## a-Al2O3/a-InGaZn4O7 interface with a nearby oxygen vacancy, 6.4 Å into the amorphous InGaZn4O7 from interface 1, total charge 0, reaction: the O vacancy + H2 → 2 H on its cations
r2SCAN+rVV10 + transition-state theory with a kT/h prefactor results
remark: one path at one site in one model; not checked against measurements
decadic logarithm of the forward rate constant in 1/s, corrected for zero-point energy, at 125 °C: 2.4
decadic logarithm of the forward rate constant in 1/s, corrected for zero-point energy, at 400 °C: 6.9
log10(k_rev/s⁻¹) with zero-point energy correction at 125 °C: -1.3
log10(k_rev/s⁻¹) with zero-point energy correction at 400 °C: 4.7

## near-interface regular Si-Si bond in SiO2 on Si(001), 0.2 Å into the amorphous SiO2 from interface 2, total charge 0, reaction: Si-Si + HCl → Si-Cl + H-Si
RPBE + transition-state theory with a kT/h prefactor results
remark: one path at one site in one model; an end point may not be fully relaxed; more than one step, with one saddle converged; not checked against measurements
decadic logarithm of the forward rate constant in 1/s, corrected for zero-point energy, at 125 °C: -18.8
decadic logarithm of the forward rate constant in 1/s, corrected for zero-point energy, at 400 °C: -5.6

## a Si dangling bond (backed by two Si and one Ge) near the interface of nitrided SiO2 on Si0.75Ge0.25(110) strained to Si, 0.6 Å into the Si0.75Ge0.25 from interface 1, total charge 0, reaction: Si• + H2 → Si-H + H
r2SCAN + transition-state theory with a kT/h prefactor results
remark: one path at one site in one model; the released atom ends up bonded, not free; the same calculation in HSE06 missed its lab check
decadic logarithm of the forward rate constant in 1/s, corrected for zero-point energy, at 125 °C: 2.6
decadic logarithm of the forward rate constant in 1/s, corrected for zero-point energy, at 400 °C: 7.0
log10(k_rev/s⁻¹) with zero-point energy correction at 125 °C: 6.3
log10(k_rev/s⁻¹) with zero-point energy correction at 400 °C: 9.2

## a regular O atom near the interface of amorphous Al2O3 on ZnO(11-20), 3.1 Å into the amorphous Al2O3 from interface 1, total charge +1, reaction: O-H → H on another O, sought towards the channel's middle
r2SCAN + transition-state theory with a kT/h prefactor results
remark: one path at one site in one model; not checked against measurements
decadic logarithm of the forward rate constant in 1/s, corrected for zero-point energy, at 125 °C: 0.5
decadic logarithm of the forward rate constant in 1/s, corrected for zero-point energy, at 400 °C: 5.8
log10(k_rev/s⁻¹) with zero-point energy correction at 125 °C: 5.2
log10(k_rev/s⁻¹) with zero-point energy correction at 400 °C: 8.6